| crystal | space group | case | method | result |
|---|---|---|---|---|
| S4Se2VW2 | Cm | - | PBE+D3(BJ) | density of states at the Fermi level 0.429 states/eV per atom |
| Na2O | Pn-3m | fixed Ag2O cell | r2SCAN | electron effective mass 0.30 electron masses |
| Al2O6SrTi | P4/mmm | fixed SrAl2ZrO6 cell | PBEsol | hole mass (harmonic mean over directions) 0.625 m_e |
| Ti2CN | Cmmm | - | GFN1-xTB (tight binding) | energy relative to the Cm order 3.854 meV/atom |